Simulation summary

When a surface Rh atom (bonded to 9 Rh, and to C and Cr of the adsorbate; level with the adsorbate-free surface's top heavy atom; one of 3 alike) beside reacted Cr(CO)6 (split into C4CrO4 (on Rh) and 2 × CO (on Rh)) on bare Rh(111) (coverage 1.01 per nm²) is calculated with r2SCAN ΔSCF on r2SCAN+rVV10 geometries (remark: its lab check passed, but had no case like this; other products may be lower), the core-level Rh 3d5/2 binding energy (from the Fermi level, calibrated to one measured line) is 307.26 eV, the core-level Rh 3d5/2 binding-energy shift (relative to the substrate's own line) is 0.04 eV, the initial-state part of the Rh 3d5/2 shift (relative to the substrate's own line) is -0.16 eV and the final-state (screening) part of the Rh 3d5/2 shift (relative to the substrate's own line) is 0.20 eV.